Compound, Symmetry, System, Theory, Remark, Result
an O vacancy near the interface of Al2O3 on cation-terminated In0.5Ga0.5As(001), -, "3.3 Å into the amorphous Al2O3 from interface 2, the lower cation-terminated (001) face of In0.5Ga0.5As against Al2O3, at a site bonded to 3 Al", r²SCAN, one site in one model; one charge is only metastable; a nearby site is lower; a lower state of another sort isn't counted; a lower structure may be missing; the same calculation in HSE06 missed its lab check, transition level above valence band of In0.5Ga0.5As (+2/+1) 1.53 eV; transition level above valence band of In0.5Ga0.5As (+2/0) 0.89 eV
Si, "Fd-3m, no. 227", "ordered alloy with Al on 1 of 16 Si sites, neutral Si₁₅Al supercell, space group F-43m, uniaxial tension along [111], all other stress components relaxed", r²SCAN, -, "transverse strain (along [1-10], at 15% tensile strain) -2.2 %; transverse strain (along [1-10], at 17.5% tensile strain) -2.3 %; transverse strain (along [1-10], at 18.8% tensile strain) -2.4 %; transverse strain (along [1-10], at 20% tensile strain) -2.5 %; transverse strain (along [1-10], at 21.2% tensile strain) -2.6 %; transverse strain (along [1-10], at 22.5% tensile strain) -2.6 %"